First-principles data

We ran r²SCAN on tetragonal HfMn2Ta(1 1 0) (P4/mmm) (film thickness 6.5 Å) (remark: doubtful: it includes the strain energy of another functional's geometry) and found that its surface energy σ is 2.30 J/m2.
When tetragonal ordered Ba2.5Ca0.5Mg2(1 0 1) (P4/mmm) (film thickness 4.2 Å) is calculated with PBEsol, the surface energy σ is 0.55 J/m2.
We ran SCAN+rVV10 on monoclinic AuBaBiSe3(0 1 0) (P21/m) (film thickness 6.4 Å) (remark: doubtful: it includes the strain energy of another functional's geometry) and found that its surface energy σ is 0.53 J/m2.
We ran HSE06 on rhombohedral Cr7Nb6(10-11) (R-3m) (film thickness 8.3 Å) (remark: doubtful: it includes the strain energy of another functional's geometry) and found that its surface energy σ is 3.01 J/m2.
When tetragonal MgO4Se(1 0 0) (I-4) (film thickness 13.5 Å) is calculated with LDA, the surface energy σ is 0.43 J/m2.
When the (11-20) surface of BaNiGa2 (R-3m) (10.4 Å film) is calculated with r2SCAN+SOC, the surface energy σ is 0.84 J/m2.
When hexagonal Au5Ta(10-10) (P-62m) (film thickness 12.8 Å) is calculated with PET-OMAD-S (machine-learned potential), the surface energy σ is 1.50 J/m2.
When tetragonal Cd2InNaS4(1 0 0) (I-42m) (film thickness 9.0 Å) is calculated with r2SCAN+SOC (remark: doubtful: it includes the strain energy of another functional's geometry), the surface energy σ is 0.61 J/m2.
We ran r²SCAN on trigonal Al2Ge2O8Sr(11-20) (P-3) (film thickness 8.0 Å) and found that its surface energy σ is 1.43 J/m2.
We ran r²SCAN on hexagonal Cd2Th(10-11) (P6/mmm) (film thickness 15.9 Å) and found that its surface energy σ is 0.95 J/m2.
When orthorhombic PtTa5(1 0 0) (Cmmm) (film thickness 10.0 Å) is calculated with MACE-MPA-0 (machine-learned potential), the surface energy σ is 2.62 J/m2.
We ran PBEsol on tetragonal Al3Mn2Ni(1 1 0) (P4/mmm) (film thickness 3.9 Å) and found that its surface energy σ is 2.06 J/m2.